Computed values

compound & symmetry & case & functional & remark & defect formation energy [eV] \\
\hline
Sc$_{4}$AgZnGa$_{2}$ & R$\bar{3}$m & neutral Ga vacancy (V$_\text{Ga}$), supercell size: 32 atoms, reference: pure elements & r2SCAN+SOC & doubtful: it includes the strain energy of another functional's geometry & 2.46 \\
SrCuO6I & P312 & neutral O interstitial, 27-atom cell, from the pure elements & r2SCAN+D3(BJ)-ATM & - & 1.52 \\
CsCuSe$_{4}$ & P2$_{1}$2$_{1}$2$_{1}$ & neutral Cu self-interstitial (Cu$_\text{i}$), supercell size: 48 atoms, reference: pure elements & PBEsol & doubtful & 0.71 \\
BaMgAg & P4/nmm & neutral Ag vacancy (V$_\text{Ag}$), supercell size: 24 atoms, reference: pure elements & r2SCAN & - & 0.94 \\